{"compound": "Ni2AgAuSe8", "space_group": "C2/m, monoclinic", "method": "DFT-LDA", "calculated band gap [eV]": 0.0}
{"compound": "Cs2InCl5", "space_group": "P4/mmm, tetragonal", "method": "HSE06+BSE", "ground-state direct-exciton binding energy [eV]": 1.481, "optical gap (lowest bright exciton) [eV]": 3.442, "refractive index n at 589 nm with electron-hole interaction": 1.737}
{"compound": "CrNi2Ga", "space_group": "P4/mmm, tetragonal", "method": "DFT (PBEsol)", "theoretical density [g/cm3]": 8.418, "mean nearest-neighbour (NN) spacing [Å]": 2.521, "lattice parameter a [Å]": 3.728, "cell length c [Å]": 3.394, "mean distance between the chromium site and the 12 closest atoms [Å]": 2.559}
{"compound": "Ti4Ru3Cu", "space_group": "Fmmm, orthorhombic", "method": "DFT (r2SCAN)", "average volume per atom [Å^3/atom]": 14}
{"compound": "LaBi", "space_group": "P4/mmm, tetragonal", "system": "pressure: 4.5 GPa", "method": "DFT (PBEsol)", "remark": "doubtful", "Fermi-surface average of v_F [10⁵ m/s]": 3.801}
{"compound": "WPt2S4Se2", "space_group": "P3m1, trigonal", "method": "SevenNet-0 (machine-learned potential)", "remark": "doubtful: it includes the strain energy of another functional's geometry", "heat of formation [eV atom⁻¹]": -0.4}
{"compound": "MgLi5Mn3Ni3", "space_group": "Imm2, orthorhombic", "method": "hybrid DFT (HSE06)", "average volume per atom [Å^3/atom]": 14}
{"compound": "W6Cu7", "space_group": "R-3m, rhombohedral", "method": "hybrid DFT (HSE06)", "DOS near E_F (about ±0.4 eV) [states/eV per atom]": 0.481}
{"compound": "YTi2N3", "space_group": "I4/mmm, tetragonal", "system": "(001) plane strained biaxially by +2%", "method": "TM", "calculated band gap [eV]": 0.0}
{"compound": "MnPbSb2O8", "space_group": "Cmmm", "system": "on the lattice of MnSnSb2O8", "method": "optB88-vdW", "magnetic moment [μB per atom]": 0.4}
{"compound": "CdPb2SnS4", "space_group": "C2/m, monoclinic", "method": "DFT-LDA", "orientationally averaged effective hole mass (harmonic average) [m₀]": 0.244}
{"compound": "Sr2PI", "space_group": "R-3m, rhombohedral", "system": "using the Sr2AsI cell parameters", "method": "DFT (PBEsol)", "compression modulus [GPa]": 27}
{"compound": "C4H10", "space_group": "P21/c, monoclinic", "system": "(001) plane strained biaxially by -2.4%", "method": "r²SCAN+D3(BJ)", "remark": "doubtful: two programs disagree under rVV10", "m_e* [m₀]": 1.99}
{"compound": "FeCo3Pd", "space_group": "P1, triclinic", "system": "P1-type ordering", "method": "HSE12", "magnetic moment [μB per atom]": 1.9}
{"compound": "Y3Ga7", "space_group": "Cmmm", "method": "DFT (r2SCAN)", "calculated band gap [eV]": 0.0}
{"compound": "WCo4Cu", "space_group": "F-43m", "method": "DFT (r2SCAN)", "DOS near E_F (about ±0.2 eV) [states/eV per atom]": 0.940}